Computed values

Compound, Symmetry, Case, Functional, Remark, Result
zinc-blende InP, F-43m, "vacancy of In, charge 0, spin 1/2, about Cs symmetry, nucleus: P with 4 In at 2.54 to 2.62 Å, 6.15 Å from the atom with the most spin, mean of 2 alike", HSE06, "a lower, rearranged state exists; the state is in doubt", spin-up minus spin-down electron count in the atom's Voronoi cell 0.035 electrons; Ns↑ − Ns↓ in the atom's PAW sphere 0.007 electrons; p-orbital spin population in the atom's PAW sphere 0.014 electrons; d-projected spin magnetization within the atom's PAW sphere 0.001 electrons
GaN, -, "substitutional As on the Ga site, uncharged defects, mean over crystal directions", HSE06 (partly with r2SCAN force constants) + T-matrix and Boltzmann transport, the same calculation in r2SCAN missed its lab check, "lattice thermal conductivity at 300 K for a defect concentration of 1 × 10¹⁷ cm⁻³ 238 W/m-K; phonon heat conductivity for 1 × 10¹⁸ defects per cubic centimetre at 300 K 234 W/m-K; lattice thermal conductivity κl (300 K, 1e19 defects/cm³) 204 W/m-K; lattice contribution to the thermal conductivity at 300 K with 1 × 10²⁰ defects per cm³ 117 W/m-K; phonon thermal conductivity at 300 K and a defect density of 1 × 10²¹ cm⁻³ 47.0 W/m-K"
Ru(0001) surface with a monolayer of hydrogen adsorbed at fcc hollow sites, -, "O atom (in C3H2CoNO4; bonded to N, and to 2 Ru of the surface) of reacted Co(CO)3(NO) (turned into C3HCoNO4 (with H from the slab, on H and Ru)), θ = 0.99 nm⁻²", RPBE ΔSCF on r2SCAN+rVV10 geometries, "its lab check passed, but had no case like this; other products may be lower", "binding energy of the O 1s photoemission line (zero at the Fermi level, calibrated using one measured line) 531.18 eV"
"initially bare Ir(111), after adsorbing 5.2 Cl per nm²", -, "reaction HCl(g) → Cl(surface) + 1/2 H2(g), 0.76 nm² cell", r2SCAN+rVV10, this method missed its lab check, "integral reaction energy at this coverage, averaged from zero coverage -1.00 eV"
bilayer of WSSe (Se-W-S from the bottom) on WSSe (S-W-Se from the bottom) in AbA CbC stacking, -, "stacking notation starts at the bottom, capitals mark anions", r2SCAN+rVV10, not checked against measurements, "VBM at Γ relative to the vacuum level above -5.868 eV; layer-resolved VBM weight (layer 1, numbered bottom to top) 50 %; layer-resolved VBM weight (layer 2, numbered bottom to top) 50 %; conduction-band minimum (CBM) located 0.55 of the way from Γ to K, measured from the upper-surface vacuum level -4.209 eV; CBM weight on layer 1 from the bottom 50 %; CBM weight on layer 2 from the bottom 50 %"
a-In–Ga–Zn–O with cation ratio In:Ga:Zn = 1:1:2, -, "Ga atom (bonded to 5 O; 3.22 Å from the defect) at interstitial H (charge -1; as H on metal; nearest metals Zn at 1.7 Å, Zn at 1.7 Å, Ga at 2.5 Å, Zn at 3.0 Å and Ga at 3.2 Å)", r2SCAN, "not checked against measurements; a learned potential made the glass; usually not the lowest form at this charge; without the cell's charged background, about 0.2 eV higher per unit of positive charge; with the core hole its sign may differ", initial-state Ga 1s core-level binding energy shift relative to the Ga average in the defect-free film -0.27 eV; initial-state Ga 1s core-level binding energy shift relative to the same atom in the defect-free structure -0.19 eV
"H-terminated Si(100)-(2×1), one H per surface dimer atom", -, "Si2Cl6 adsorbed, 1.18 nm² supercell", transition-state theory on HSE06-D3(BJ)//r2SCAN+rVV10, not checked against measurements, "lg(k_des/s⁻¹), molecular desorption, T = 150 °C 10.2; lg(k_des/s⁻¹), molecular desorption, T = 250 °C 11.6; lg(k_des/s⁻¹), molecular desorption, T = 350 °C 12.5; lg(k_des/s⁻¹), molecular desorption, T = 450 °C 13.1"
o-HfO₂, "Pca2₁, No. 29", "substitutional Nb on the Hf site, at the chemical-potential limit giving the lowest formation energy, Δμ(Nb) = -0.73 eV, Δμ(Hf) = -3.7 eV (elemental references)", r2SCAN with HSE06 band edges, not checked against measurements, ΔHf (EF = E_VBM + Eg/2) -0.35 eV